Computed values

Task: estimate the r2SCAN+rVV10 result for Bi$_{3}$Pd$_{2}$ [R$\bar{3}$c].
Answer: plasma frequency 4.44 eV, v$_{F}$,rms 6.23 ×10⁵ m/s, bulk resistivity × electron mean free path 16.5 ×10⁻¹⁶ Ω m², lowest Drude plasma frequency 4.34 eV, largest principal plasma frequency 4.63 eV and ρλ product along the best axis 15.7 ×10⁻¹⁶ Ω m²

Q: What does r2SCAN give for CuRhB [Fdd2]?
A: The plasma frequency is 3.06 eV, the v$_{F}$,rms is 4.20 ×10⁵ m/s, the bulk resistivity × electron mean free path is 24.0 ×10⁻¹⁶ Ω m², the lowest Drude plasma frequency is 2.57 eV, the largest principal plasma frequency is 3.29 eV and the ρλ product along the best axis is 19.4 ×10⁻¹⁶ Ω m².

Q: What does r2SCAN give for CuIr$_{2}$Rh$_{2}$ [P$\bar{3}$m1]?
A: The plasma frequency is 6.83 eV, the v$_{F}$,rms is 4.12 ×10⁵ m/s, the bulk resistivity × electron mean free path is 5.07 ×10⁻¹⁶ Ω m², the lowest Drude plasma frequency is 5.00 eV, the largest principal plasma frequency is 7.58 eV and the ρλ product along the best axis is 4.37 ×10⁻¹⁶ Ω m².

Task: estimate the r2SCAN result for Sn$_{2}$Nb$_{3}$Ti$_{2}$ [C2/m].
Answer: plasma frequency 2.56 eV, v$_{F}$,rms 2.44 ×10⁵ m/s, bulk resistivity × electron mean free path 21.0 ×10⁻¹⁶ Ω m², lowest Drude plasma frequency 2.20 eV, largest principal plasma frequency 2.94 eV and ρλ product along the best axis 16.4 ×10⁻¹⁶ Ω m²

Q: What does r2SCAN give for marcasite cobalt disulfide?
A: The plasma frequency is 3.27 eV, the v$_{F}$,rms is 4.24 ×10⁵ m/s, the bulk resistivity × electron mean free path is 22.3 ×10⁻¹⁶ Ω m², the lowest Drude plasma frequency is 3.03 eV, the largest principal plasma frequency is 3.61 eV and the ρλ product along the best axis is 18.3 ×10⁻¹⁶ Ω m².

Q: What does r2SCAN give for Hf$_{3}$SrAs$_{4}$ [P6$_{3}$/mmc]?
A: The plasma frequency is 3.25 eV, the v$_{F}$,rms is 5.60 ×10⁵ m/s, the bulk resistivity × electron mean free path is 27.0 ×10⁻¹⁶ Ω m², the lowest Drude plasma frequency is 2.54 eV, the largest principal plasma frequency is 3.56 eV and the ρλ product along the best axis is 23.2 ×10⁻¹⁶ Ω m².

Task: estimate the r2SCAN result for Al$_{8}$Au$_{4}$LaSi [P4mm].
Answer: plasma frequency 4.23 eV, v$_{F}$,rms 6.97 ×10⁵ m/s, bulk resistivity × electron mean free path 20.3 ×10⁻¹⁶ Ω m², lowest Drude plasma frequency 2.42 eV, largest principal plasma frequency 4.89 eV and ρλ product along the best axis 15.6 ×10⁻¹⁶ Ω m²

Task: estimate the r2SCAN result for Bi$_{5}$O$_{2}$S$_{5}$ [C2/m].
Answer: plasma frequency 1.76 eV, v$_{F}$,rms 3.49 ×10⁵ m/s, bulk resistivity × electron mean free path 60.9 ×10⁻¹⁶ Ω m², lowest Drude plasma frequency 1.44 eV, largest principal plasma frequency 2.05 eV and ρλ product along the best axis 48.1 ×10⁻¹⁶ Ω m²